the reaction NH3* → NH2* + H* on Mo(110) precovered with 1.1 PhEt per nm², 1.75 nm² cell, PhEt: ethylbenzene
functional: RPBE//rev-vdW-DF2
remark: the clean surface's cell may differ in width
E_TS(covered) − E_TS(clean), both relative to the gas phase: 0.09 eV

H loss from adsorbed N₂H₄ to give NH₂NH* and H* on Ru(0001) after preadsorption of 1.9 C5H5 per nm², supercell area of 1.59 nm²
functional: r2SCAN+rVV10//rev-vdW-DF2
remark: the same calculation in rev-vdW-DF2 missed its lab check on clean surfaces' barriers; the clean surface's cell may differ in width
E_TS(covered) − E_TS(clean), both relative to the gas phase: 0.41 eV

the reaction Rh(CH2CHCH2)3* → Rh(CH2CHCH2)2* + CH2CHCH2* on Rh(111) precovered with 5.1 O per nm², 1.57 nm² cell
functional: r2SCAN+rVV10//rev-vdW-DF2
remark: the same calculation in rev-vdW-DF2 missed its lab check on clean surfaces' barriers; the clean surface was searched harder than the layer; only an estimate, as no saddle converged; the slab's lower magnetic state isn't used; the clean surface's value is doubtful
E_TS(covered) − E_TS(clean), both relative to the gas phase: 0.01 eV

reaction Ir(acac)(CO)2* + O* → Ir(CH3C(O)CC(CH3)O)(CO)2* + OH* on Ir(111) precovered with 7.4 O per nm², 1.61 nm² cell, acac: acetylacetonate
functional: rev-vdW-DF2
remark: this method missed its lab check on clean surfaces' barriers; the clean surface's cell may differ in width
E_TS(covered) − E_TS(clean), both relative to the gas phase: 2.36 eV

splitting of surface-bound MoO₂Cl₂ into adsorbed MoOCl₂ and one oxygen adatom on the silicon-terminated (112) face of tetragonal MoSi₂ precovered with 7.3 hydrogen atoms per square nanometer, supercell area of 1.24 nm²
functional: RPBE//rev-vdW-DF2
remark: the surface itself rearranges; the layer rearranges into a higher form than its reference, and a lower one may exist; the clean surface was searched harder than the layer
E_TS(covered) − E_TS(clean), both relative to the gas phase: 0.56 eV

reaction Cu(iPr-amd)* → Cu(CH3CH(CH2)NC(CH3)NCH(CH3)CH3)* + H* on Al-terminated θ-CuAl2(001) precovered with 21.9 Cu per nm², 1.83 nm² cell, iPr-amd: N,N'-diisopropylacetamidinate
functional: RPBE//rev-vdW-DF2
remark: the surface itself rearranges; counts from the reactant's rearranged layer; the top may be too high, as its layer is in a higher form than the reactant's; the layer is metastable; the clean surface was searched harder than the layer
E_TS(covered) − E_TS(clean), both relative to the gas phase: 0.50 eV

reaction HBr* → Br* + H* on Si-terminated C54-TiSi2(111) precovered with 18.4 Si per nm², supercell area of 1.36 nm²
functional: RPBE//rev-vdW-DF2
remark: the surface itself rearranges; the layer rearranges into a lower form than its reference; the layer is metastable; a lower path, on which other bonds change too, may exist; the clean surface's value is doubtful
E_TS(covered) − E_TS(clean), both relative to the gas phase: -0.09 eV